DFT-r2SCAN run on Cd3Sr5 [I4/mcm] finished: largest atomic moment = 0.24 μB, magnetisation = 0.00 T, size of the spin polarisation at Fermi level = 0.00 %, lead of parallel spins over the best other order = -5 meV per magnetic atom
optB86b-vdW run on TbGaI [P-3m1] (remark: 4f moments left out) finished: net moment = 0.00 μB per atom
DFT-PBEsol run on AlLi2Pd [F-43m], (110) surface finished: work function = 3.90 eV
DFT-r2SCAN run on AlLa3O6 [Cmc2_1] finished: energy of a vacancy of O in a face = 6.19 eV
r2SCAN+rVV10 run on ordered Cd0.125Zn0.875Se [F-43m] finished: energy of formation = -0.80 eV per atom
DFT-r2SCAN run on ScHf4TaGe4 [P4/m] finished: bulk modulus = 143 GPa
DFT-r2SCAN run on Ga4Nb11 [P2/m] finished: energy of formation = -0.27 eV per atom
DFT-r2SCAN run on AsCu3S4 [P-43m], neutral copper vacancy defect, copper-rich environment finished: defect formation energy = 0.75 eV
DFT-r2SCAN run on Zr2TlC [P63/mmc] finished: shear modulus = 82 GPa, Young's modulus = 202 GPa
DFT-r2SCAN run on La4NZn2 [C2/m], (31-1) surface finished: surface energy = 0.73 J/m²
DFT-r2SCAN run on Ca3ScCrO6 [R-3c] finished: density = 3.96 g/cm³, energy above competing phases = 15 meV/atom, cohesive energy = 6.00 eV/atom
DFT-HSE06 run on GeTe4Zn2 [I-4] finished: net moment = 0.00 μB per atom
DFT-PBEsol run on IrNTi3 [Cmcm] finished: net moment = 0.00 μB per atom
DFT-r2SCAN run on Pd5Sb3Tl [Cmcm] finished: net moment = 0.00 μB per atom
r2SCAN+U run on La8HoCu7O24 [Pm-3m] finished: energy of formation = -2.39 eV per atom
DFT-HSE06 run on GeO5SrTi [P2_1/c] finished: net moment = 0.00 μB per atom
DFT-r2SCAN run on KNdO2 [R-3m] finished: energy of formation = -2.83 eV per atom
r2SCAN+U run on Mg2GeO4 [P4122] finished: energy of formation = -2.63 eV per atom
rev-vdW-DF2 run on merenskyite (PdTe2), (0001) surface finished: surface energy = 0.38 J/m²
the study of a defect (r2SCAN, against HSE06's band edges) run on BaO3Zn2 [Cmc2_1], hydrogen in an interstitial position finished: defect's formation energy in mid-gap, under the growth that favours it = 0.39 eV
HSE06 with spin-orbit coupling where it matters, at 300 K run on Al2GeTe [I-42d] finished: density-of-states mass of the holes in HSE06 = 0.39 mₑ
DFT-r2SCAN run on Cu5SbY12 [Immm] finished: density = 5.35 g/cm³, energy above competing phases = 32 meV/atom, cohesive energy = 4.24 eV/atom, states at Fermi level = 0.80 per eV per atom
r2SCANh run on N16SiTi7Zn8 [P1] finished: calculated band gap = 3.53 eV
DFT-r2SCAN run on HgO2 [Pbca], (001) surface finished: surface energy = 0.21 J/m²